First-principles data

cubic TiFe3 (space group Fm-3m) by DFT-r2SCAN => smallest iron–iron separation d_min 2.53 Å, distance between the nearest titanium and iron atoms 2.53 Å
tetragonal CuAlAt4 (space group I-4) by DFT-HSE06 => calculated smallest direct band-gap energy Eg,dir 2.61 eV, calculated electronic band gap Eg with SOC included 1.72 eV, calculated SOC-corrected minimum direct gap 1.72 eV
monoclinic La4CoAg (space group C2/c) by DFT-r2SCAN => avg. Bader charge (La) 0.74 e, avg. Bader charge (Co) -1.43 e, avg. Bader charge (Ag) -1.54 e
V2Pd8Cu (space group C2/m) by DFT-r2SCAN => main component Vzz of the EFG tensor at V -0.96 ×10²¹ V/m², V-site field-gradient asymmetry parameter 0.99, abs(CQ) for V 1.21 MHz, position of the highest-frequency peak in the vanadium NQR spectrum 0.231 MHz, main component Vzz of the EFG tensor at Cu 0.54 ×10²¹ V/m², Cu-site field-gradient asymmetry parameter 0.74